First-principles data

| formula | system | theory | remark | result |
|---|---|---|---|---|
| α-cristobalite SiO2(101) with 4.9 single silanols per nm² | reaction O-AlEt2* + H2O + H2O → O-AlEt(OH)* + C2H6 + H2O (co-reactant's ligand exchange; following O-H* + AlEt3 → O-AlEt2* + C2H6; the grafted Al is bonded to one O and one OH of the surface), 1.63 nm² cell | rev-vdW-DF2//r2SCAN+rVV10 | r2SCAN+rVV10 missed its lab check on barriers | transition-state energy relative to the adsorbed state 0.64 eV; apparent barrier referenced to separated reactants -0.79 eV; backward barrier from the adsorbed products 2.22 eV; energetic span δE, max(E_j − E_i) with state j after state i, desorption included 1.12 eV |
| (100) silicon with a 2×1 dimer reconstruction and every dimer atom singly Cl-terminated | etch step (*Si)2(*SiCl)Si• + SF6(g) → (*Si)2(*SiCl)SiF + SF5(g) (the dangling bond taking F from SF6), 1.18 nm² cell | HSE06-D3(BJ)//r2SCAN+rVV10 with a ωB97M-V cluster correction | r2SCAN+rVV10 missed its lab check on barriers; semilocal DFT tends to lower or remove radicals' barriers | intrinsic activation barrier (referenced to the adsorbed reactants) 0.76 eV; ΔE‡ measured from the separated reactants 0.55 eV; backward barrier from the surface-bound products 2.16 eV; maximum energy increase from any state to any later state along the reaction path, counting desorption 0.76 eV |
| amorphous Si3N4 with 4.3 NH2 and 4.3 NH per nm² | reaction N-H* + Ru(EtCp)(NC4H4) → N-Ru(NC4H4)* + EtCpH (Ru(EtCp)(NC4H4) = (ethylcyclopentadienyl)(pyrrolyl)ruthenium), 1.16 nm² cell | ωB97M-V//r2SCAN+rVV10 | r2SCAN+rVV10 missed its lab check on barriers; its edge-sharing tetrahedra may be unusually reactive; one patch of a glass that a learned potential made; the slab has a lower form | ΔE‡ (from the adsorbed state) 2.54 eV; transition-state energy referenced to the reactants at infinite separation 1.48 eV |
| dimerized Si0.5Ge0.5(100) with OH at the Si end and H at the Ge end of each dimer, on alternating sides of the row | etch step (*Ge)(*GeH)(*Si)Si(OH) + HF(g) → (*Ge)(*GeH)SiF(OH) + *SiH (HF breaking the Si-Si back bond), at the Si that starts bonded to O at 1.66, Si at 2.36, Ge at 2.40 and Ge at 2.47 Å, whose 2.36 Å bond breaks, 1.22 nm² cell | rev-vdW-DF2//r2SCAN+rVV10 | r2SCAN+rVV10 missed its lab check on barriers; one random arrangement of the alloy | intrinsic activation barrier (referenced to the adsorbed reactants) 1.66 eV; ΔE‡ measured from the separated reactants 0.97 eV; ΔE‡_rev 1.88 eV |